[r2SCAN+U] LaTi3O6 (space group Cm, #8): ρ = 5.34 g/cm3, formation energy with respect to competing phases = 53 meV per atom
[r2SCAN+U+rVV10] Mn2NF3 (space group F-43m, #216): ρ = 3.40 g/cm3, formation energy with respect to competing phases = 576 meV per atom, D(E_F) = 0.14 per eV per atom
[r2SCAN+U] vanadium dioxide (space group Pbca, #61): ρ = 4.47 g/cm3, formation energy with respect to competing phases = 6 meV per atom; vs experimental value: VO2 (P21/c): density = 4.65 g/cm³ (specific gravity)
[r²SCAN] Hf2GeN4 (space group Pmma, #51): ρ = 9.47 g/cm3, cohesive energy = 6.41 eV atom⁻¹, D(E_F) = 0.076 per eV per atom
[PBEsol] bismuth telluride (space group R-3m, #166): ρ = 7.90 g/cm3, formation energy with respect to competing phases = -53 meV per atom; vs experimental value: density = 7.815 g/cm³ (tellurobismuthite)
[r²SCAN] SrGa2GeN4 (space group Cc, #9): ρ = 5.68 g/cm3, formation energy with respect to competing phases = 56 meV per atom, cohesive energy = 4.45 eV atom⁻¹
[r²SCAN] Sc3GaN4 (space group Pmn2_1, #31): ρ = 4.70 g/cm3, cohesive energy = 5.99 eV atom⁻¹
[B3LYP] Ca3DyAlTi3O12 (space group Pc): ρ = 4.83 g/cm3, formation energy with respect to competing phases = 31 meV per atom
[r2SCAN+U] FeScRuO5 (space group P21/c): ρ = 5.50 g/cm3, formation energy with respect to competing phases = 94 meV per atom
[r²SCAN] Gd2Zn2O5 (space group Pbcn, #60): ρ = 7.30 g/cm3, formation energy with respect to competing phases = 89 meV per atom, cohesive energy = 5.50 eV atom⁻¹
[r²SCAN] CoPd8Se8 (space group P-4, #81): ρ = 7.66 g/cm3, cohesive energy = 3.70 eV atom⁻¹, D(E_F) = 0.287 per eV per atom
[r2SCAN+rVV10] TeSO (space group P21): ρ = 4.15 g/cm3, formation energy with respect to competing phases = 89 meV per atom, cohesive energy = 3.32 eV atom⁻¹, D(E_F) = 0.04 per eV per atom